Crystal	Theory	Remark	Excess energy of Mn on a substitutional site over the most favorable Mn configuration there [eV]	E(Mn_Cu + V_Cu pair) − E(most stable Mn state there) [eV]
Mn diffusion along the Σ11 [1-10] symmetric tilt boundary with a (113) boundary plane in fcc Cu	DFT-r2SCAN	this method missed its lab check	0.00	0.77